DFT results

When the band of the antisymmetric C-H stretch of CH3 bonded to N (the lower in wavenumber of 2 such; 5 modes per cell) at the reacting site before the step O-Hf(C5H5)(NMe2)2* → O-HfH(C5H5)(NMe2)* + MeN=CH2 (earlier: HfCp(NMe2)3 binds at O-H and loses NMe2 as HNMe2) on α-cristobalite SiO2(101) surface with 4.9 single silanol groups per nm² (computational cell 1.6 nm² in area) is calculated with GGA-PBEsol, the mean bond distance of the stretching bonds is 1.110 Å.